Calculated properties

1. amorphous SiO2 with 4.1 OH per 100 Å² of surface, reaction O-[C4H12NSi]* + AlMe2(OiPr) → O-AlMe(OiPr)* + [C4H12NSi]Me (AlMe2(OiPr) = isopropoxodimethylaluminium) at a full inhibitor layer of bis(dimethylamino)dimethylsilane (bound by SiMe2(NMe2)2 + H* → SiC4H12N* + C2H7N; 2.1 per nm²), in-plane cell area 1.45 nm², pressure of the gas 10 Pa: transition-state theory on HSE06-D3(BJ)//r2SCAN+rVV10 (remark: not checked against measurements; one patch of a glass that a learned potential made; the slab has a lower form; with estimated vibrations) log10 of the net rate per site in s⁻¹ at 150 °C, ignoring competing reactions -13.1, log10 of the net rate per site in s⁻¹ at 250 °C, ignoring competing reactions -11.3, log10 of the net rate per site in s⁻¹ at 350 °C, ignoring competing reactions -10.0